Simulation summary

When cubic CoAl₃ (Pm3̄m, cubic) is calculated with DFT (PBEsol), the enthalpy of mixing ΔH_mix with respect to pure Fm3̄m aluminum and Fm3̄m cobalt is -222.8 meV atom⁻¹, the ν_H is 0.285, the aggregate compressional wave velocity V_P is 7.188 km s⁻¹, the speed of sound (shear waves, polycrystal) is 3.942 km s⁻¹ and the Debye temperature (elastic) is 552.1 K.
We ran PET-OMat-S (machine-learned potential) on tetragonal CoAl (P4/mmm, tetragonal) (remark: doubtful: the cell and its end members may not have kept one structure) and found that its enthalpy of mixing ΔH_mix with respect to pure Fm3̄m aluminum and Fm3̄m cobalt is -616.2 meV atom⁻¹.